First-principles data

## an O vacancy near the interface of amorphous SiO2 on amorphous InGaZnO4, 1.3 Å into the amorphous SiO2 from interface 2, total charge +1, reaction: among the atoms of Si-H-Si, a step that breaks In-O, Zn-O, Zn-O, O-Si and Si-H and forms In-O, Zn-O, Si-Si and O-H
r2SCAN + harmonic transition-state theory results
remark: one path at one site in one model; a more direct path may be much lower; only H's modes are counted; no tunnelling; not checked against measurements
forward-rate isotope ratio, H over D, at T = 125 °C: 2.2
forward-rate isotope ratio, H over D, at T = 400 °C: 1.7

## Si dangling bond backed by two Si and one O near the SiO2/Si0.75Ge0.25(001) interface, with the Si0.75Ge0.25 strained to Si, 0.7 Å into the Si0.75Ge0.25 from interface 2, total charge 0, reaction: Si-H → bare Si + H on a nearby anion
r2SCAN + harmonic transition-state theory results
remark: one path at one site in one model; only H's modes are counted; no tunnelling; the same calculation in HSE06 missed its lab check
forward-rate isotope ratio, H over D, at T = 125 °C: 2.1
forward-rate isotope ratio, H over D, at T = 400 °C: 1.7
hydrogen/deuterium rate ratio of the back reaction at 125 °C: 4.2
hydrogen/deuterium rate ratio of the back reaction at 400 °C: 2.4

## C dangling bond on a top-layer C_Si antisite back-bonded to three C atoms near the polar-face SiO2/4H-SiC interface (model 4), 0.9 Å into the 4H-SiC from interface 1, the Si face, (0001), of 4H-SiC against SiO2, total charge 0, reaction: C-H + H2O → C-OH + H2
r2SCAN + harmonic transition-state theory results
remark: one path at one site in one model; only H's modes are counted; no tunnelling; not checked against measurements
forward-rate isotope ratio, H over D, at T = 125 °C: 4.9
forward-rate isotope ratio, H over D, at T = 400 °C: 2.6